Computed values

Q: What does HSE12 give for a (001)-oriented NbNiB₂ surface (space group Pnma, #62) (8.1 Å film)?
A: The theoretical Eg is 0.00 eV.